cubic Sc$_{3}$Si [Pm$\bar{3}$m], on the lattice of Sc3Ga | TPSS | DOS within ~0.2 eV of E$_{F}$: 1.759 states/eV per atom | mean carrier speed at the Fermi energy: 2.129 10⁵ m/s